{"compound": "Si(100)(2×1) with two H atoms per dimer (one on each Si)", "system": "etch step F2(g) → F (on a further Si and a further Si) + F (on a further Si), with the surface's Si-Si and Si-Si parted (the first reaction of F2 near the Si-O back bond of (*O)(*Si)(*SiH)SiH; O inserted in one of its back bonds), 1.18 nm² cell", "method": "r2SCAN+rVV10", "change in zero-point energy from the separated reactants to the product [eV]": 0.05}